Computed values

Cs4CuP2Cl12 (C2/m); r2SCAN+rVV10; electron occupation of the 5p subshell per cesium atom: 6.0; occupied Cs 5p band centre relative to the VBM: -7.06 eV; electron occupation of the 3d subshell per copper atom: 9.4; occupied Cu 3d band centre relative to the VBM: -2.21 eV; electron occupation of the 3p subshell per phosphorus atom: 2.3; electron occupation of the 3p subshell per chlorine atom: 5.5
La3Ni2Si2 (Immm); r²SCAN; electron occupation of the 5d subshell per lanthanum atom: 2.2; normalized first moment of the occupied La 5d projected density of states about E_F: -2.05 eV; electron occupation of the 4f subshell per lanthanum atom: 0.2; normalized first moment of the occupied La 4f projected density of states about E_F: -1.43 eV; electron occupation of the 3d subshell per nickel atom: 8.9; normalized first moment of the occupied Ni 3d projected density of states about E_F: -1.93 eV